Computed values

4H-silicon carbide, substitutional Mg on the C site, 4H polytype, quasi-cubic (k) C site, neutral, Mg relaxed off the site, like an interstitial beside a vacancy, 1e20 defects/cm³ by HSE06 (partly with r²SCAN force constants) + T-matrix and Boltzmann transport (remark: the same calculation in r2SCAN missed its lab check; from a small supercell, whose images affect the defect strongly) => mean phonon-defect scattering rate at 2 THz (mass perturbation only) 0.014 ns⁻¹, mean phonon-defect scattering rate at 3 THz (mass perturbation only) 0.074 ns⁻¹, mean phonon-defect scattering rate at 4 THz (mass perturbation only) 0.25 ns⁻¹, mean phonon-defect scattering rate at 6 THz (mass perturbation only) 1.8 ns⁻¹, mean phonon-defect scattering rate at 8 THz (mass perturbation only) 8.9 ns⁻¹, mean phonon-defect scattering rate at 12 THz (mass perturbation only) 8.1 ns⁻¹